Computed values

- Ba2CaCrO6 [Cmc21]: r2SCAN+U net spin moment 0.00 μ_B/atom
- Lu6Pt7Cu intermetallic [R-3]: MS2 net spin moment 0.00 μ_B/atom